In-Ga-Zn oxide (amorphous, 2:1:3 metal atomic ratio), Zn atom (bonded to 4 O; 3.39 Å from the defect) at interstitial H (charge -1; as H on metal; nearest metals In at 1.8 Å, Zn at 2.4 Å, Zn at 2.5 Å, In at 2.8 Å and Zn at 3.0 Å) by HSE06 on r2SCAN geometries (remark: such values missed their lab check; a learned potential made the glass; usually not the lowest form at this charge) → QCC C_Q for Zn-67 -30.1 MHz
amorphous Ga-Zn oxide (Ga:Zn = 1:5), Zn atom (bonded to 3 O; 3.54 Å from the defect) at interstitial H (charge -1; as a hydroxyl; nearest metals Zn at 2.5 Å, Zn at 2.5 Å, Zn at 2.6 Å, Zn at 2.6 Å and Zn at 2.9 Å) by HSE06 on r2SCAN geometries (remark: such values missed their lab check; a learned potential made the glass; it may ionize in a larger cell; metals trap two of the electrons, and in HSE06 such forms are almost never as stable as charge +1; includes a lasting rearrangement of the glass) → QCC C_Q for Zn-67 13.8 MHz
amorphous In-Zn oxide (In:Zn = 1:3), Zn atom (bonded to 5 O; 3.86 Å from the defect) at an O vacancy with one H 2.5 Å away (charge -1; as H on metal; the missing O was bonded to 1 In and 3 Zn; the metals nearest to the vacant site are Zn at 1.5 Å, Zn at 1.7 Å, In at 2.1 Å, Zn at 2.1 Å and Zn at 3.1 Å) by r2SCAN meta-GGA (remark: such values missed their lab check; a learned potential made the glass; it may ionize in a larger cell; metals trap two of the electrons, and in HSE06 such forms are almost never as stable as charge +1; the sign means little, as η is near 1) → QCC C_Q for Zn-67 12.1 MHz, asymmetry η_Q of the quadrupole coupling tensor 0.91
amorphous In-Zn oxide (In:Zn = 1:2), Zn atom (bonded to 4 O; 3.93 Å from the defect) at an O vacancy holding one H (charge +1; as H on metal; the missing O was bonded to 2 In and 2 Zn; nearest metals Zn at 2.0 Å, In at 2.1 Å, Zn at 2.1 Å, In at 2.5 Å and Zn at 2.9 Å) by r2SCAN meta-GGA (remark: such values missed their lab check; a learned potential made the glass) → QCC C_Q for Zn-67 31.1 MHz, asymmetry η_Q of the quadrupole coupling tensor 0.19